Calculated properties

WMo₂NbO₈ (space group P2/m), lattice fixed to that of WMo₂VO₈ by r²SCAN => N(E) within ~0.4 eV of E_F 0.410 states/eV per atom
RbK₂P (space group P4/mmm), P4/mmm site ordering, fraction of unlike pairs = 67% by PBEsol => N(E) within ~0.4 eV of E_F 0.414 states/eV per atom, highest zone-center phonon frequency of the computed cell 165.5 1/cm, ΔE relative to the Fm3̄m configuration 206.9 meV/atom
TiNiAl6 (space group C2), -2.4% uniaxial strain along [100], other dimensions held by HSE06 => N(E) within ~0.4 eV of E_F 0.284 states/eV per atom, E_strained − E_unstrained 5.441 meV/atom, applied uniaxial stress (σ > 0 for tension) -5.097 GPa
In4Sn4Bi3Sb (space group P-43m), at 0.5 GPa by MS-B86bl (remark: doubtful) => N(E) within ~0.4 eV of E_F 0.321 states/eV per atom
Sn₃MoSe₂Te₆ (space group P3m1) by PBEsol => N(E) within ~0.4 eV of E_F 0.522 states/eV per atom
YSc2Hf3N6 (space group C2/m), +1% biaxial strain in the (010) plane by r²SCAN => N(E) within ~0.4 eV of E_F 0.237 states/eV per atom, E_strained − E_unstrained 3.628 meV/atom, average in-plane stress (tensile positive) 5.046 GPa
Ti₅Ni₆Al (space group Immm), lattice fixed to that of Ti₅Ru₆Al by r²SCAN => N(E) within ~0.4 eV of E_F 0.926 states/eV per atom, polycrystalline shear modulus in the Voigt-Reuss-Hill approximation 39.51 GPa, VRH-averaged elastic modulus E 106.4 GPa, Hill-averaged Poisson ratio 0.346, polycrystalline longitudinal sound velocity 5.281 km s⁻¹, speed of sound (shear waves, polycrystal) 2.562 km s⁻¹
NbCrMo₂C₂N₂ (space group P3̄m1), uniaxial strain ∥ [112̄0]: -1.5% by PBEsol => N(E) within ~0.4 eV of E_F 0.389 states/eV per atom, E_strained − E_unstrained 3.368 meV/atom, applied uniaxial stress (σ > 0 for tension) -7.411 GPa
W₂Mn₃Au (space group P6₃/mmc) by HSE06 => N(E) within ~0.4 eV of E_F 0.472 states/eV per atom, spin polarization P close to the Fermi level 20.95 %, maximum spin magnetic moment on a single atom 3.931 μB
Nb₄Ru₃PtSi₈ (space group I4̄2m) by PBEsol => N(E) within ~0.4 eV of E_F 0.587 states/eV per atom
ScTi₅N₆ (space group C2/m) by r²SCAN => N(E) within ~0.4 eV of E_F 0.381 states/eV per atom
Hf₃NbZn₈ (space group P3m1) by r²SCAN => N(E) within ~0.4 eV of E_F 0.800 states/eV per atom
Ba₂Mg₆Si₂Ge (space group Cm) by PBEsol => N(E) within ~0.4 eV of E_F 0.400 states/eV per atom
Sc4AgZn2Al (space group C2) by r²SCAN => N(E) within ~0.4 eV of E_F 0.697 states/eV per atom, ΔE relative to the R3̄m configuration 0.822 meV/atom
CrGeAl₂ (space group I4/mmm) by WC => N(E) within ~0.4 eV of E_F 0.565 states/eV per atom, maximum spin magnetic moment on a single atom 1.949 μB, magneto-crystalline anisotropy energy per atom (positive values indicate an easy axis) 0.001 meV/atom, magnetocrystalline anisotropy energy density (positive for an easy axis) 0.017 MJ/m³, m_L (most magnetic element) -0.024 μB
NbTe₂ (niobium ditelluride) (space group P6₃/mmc) by vdW-DF3-opt2 => N(E) within ~0.4 eV of E_F 0.668 states/eV per atom
Pd₁₂AuPb₃ (space group P4/mmm) by TASK => N(E) within ~0.4 eV of E_F 0.644 states/eV per atom
Hf2SnV2Te10 (space group P-3m1) by r2SCAN+rVV10 => N(E) within ~0.4 eV of E_F 0.492 states/eV per atom, spin polarization P close to the Fermi level 46.11 %, maximum spin magnetic moment on a single atom 1.781 μB
FeCoAl₄O₈ (space group F4̄3m) by PBEsol+SOC (remark: not the ground state) => N(E) within ~0.4 eV of E_F 0.376 states/eV per atom, maximum spin magnetic moment on a single atom 3.523 μB, largest absolute orbital contribution to an atom's magnetic moment 0.182 μB
Sb₃Ga₃N₅As (space group P3m1), 1 GPa by SCAN+rVV10 => N(E) within ~0.4 eV of E_F 0.213 states/eV per atom
IrCo₁₁ (space group P6̄2m) by r²SCAN => N(E) within ~0.4 eV of E_F 0.848 states/eV per atom, spin polarization P close to the Fermi level -65.87 %, maximum spin magnetic moment on a single atom 1.829 μB
PuAl₃ (space group Pm3̄m) by LDA => N(E) within ~0.4 eV of E_F 1.067 states/eV per atom, maximum spin magnetic moment on a single atom 4.743 μB
V₈CrMo₃ (space group C2/m) by PBEsol => N(E) within ~0.4 eV of E_F 1.147 states/eV per atom
ordered In₂Se₀.₅S₀.₅ (space group R3̄m), 4 GPa by HSE06 => N(E) within ~0.4 eV of E_F 0.303 states/eV per atom